crystal & space group & case & theory & remark & surface energy per unit area [J/m^2] \\
\hline
Pd$_{5}$Ag$_{2}$(0 0 1) surface & C2/c & 10.7 Å slab & r2SCAN & - & 1.64 \\
VW$_{2}$Cr$_{3}$(1 1 0) surface & P4/mmm & 8.4 Å slab & vdW-DF-cx & doubtful: it includes the strain energy of another functional's geometry & 3.74 \\
TiFe$_{2}$Al$_{5}$(1 0 0) surface & I4/mmm & 9.8 Å slab & MACE-MPA-0 (machine-learned potential) & - & 1.81 \\
La$_{2}$Sc$_{4}$Ge$_{3}$O$_{2}$(1 0 1) surface & I4/mmm & 4.2 Å slab & r2SCAN & - & 1.21 \\